DFT results

- ZnCd2MgS4 (Pm), +2.4% biaxial strain in the (001) plane, other dimensions held: HSE06@PBE computed band gap 2.5 eV
- ZnCdMg2O4 (P3m1), P3m1 order with 20% unlike pairs: PBE computed band gap 0.8 eV
- copper(II) selenide (CuSe) (P4/nmm): HSE06 computed band gap 0.0 eV
- AlInPt (F-43m), +3.6% biaxial strain in the (001) plane, other dimensions held: PBEsol computed band gap 0.0 eV
- GaYO3 (R-3), R-3 order with 43% unlike pairs: optB88-vdW computed band gap 2.3 eV
- ordered PtS0.5Te0.5, freestanding sheet, -0.5% uniaxial strain along a shortest lattice vector: WC computed band gap 0.0 eV
- W2Se3Te (P3m1): HSE06@PBE computed band gap 1.1 eV
- CdZn3Te4 (Amm2), +2.4% uniaxial strain along [001], other dimensions held: HSE06@PBE computed band gap 1.5 eV
- VLi2Se2 (P-4m2): WC computed band gap 0.0 eV
- SrCaHf2O6 (I-42m): PBEsol computed band gap 4.2 eV
- IrHfGe2Si2 (C2), at 5 GPa: r2SCAN computed band gap 0.0 eV
- PtSnS4, freestanding sheet, +1% uniaxial strain along a shortest lattice vector: HSE06 computed band gap 2.2 eV
- dimolybdenum nitride (Mo2N) (R-3m), on the lattice of Ti2N: PBE computed band gap 0.0 eV [experiment: unstrained Mo2N (phase not stated): band gap 0 eV (a metal, no gap)]
- InAl2As3 (P3m1): HSE06 computed band gap 1.3 eV
- Zr2CaPbO6 (P4/mmm): HSE06@PBE computed band gap 4.3 eV
- MoHfO5 (Pm), +3% uniaxial strain along [100]: PBE0@PBE computed band gap 3.2 eV
- SnAuMgAg (F-43m), at 3 GPa: r2SCAN computed band gap 0.0 eV
- Sn4Cu3Au4Pd (C2/m), +0.8% uniaxial strain along [010]: LDA computed band gap 0.0 eV
- NbBiK2O6 (Pmm2): revTPSS computed band gap 0.0 eV
- lithium disilicate (Li2Si2O5) (Ccc2), +3% biaxial strain in the (001) plane, other dimensions held: GLLB-SC computed band gap 9.1 eV
- Co2Fe (C2/m), +1.5% uniaxial strain along [001], other dimensions held: PBEsol computed band gap 0.0 eV
- ordered Cd0.4Zn0.6S (R3m): HSE03 computed band gap 2.4 eV
- Al2GaSb2As (Imm2): HSE06@PBE computed band gap 1.0 eV
- PdSnTe2S2 (P2/m): HSEsol computed band gap 0.0 eV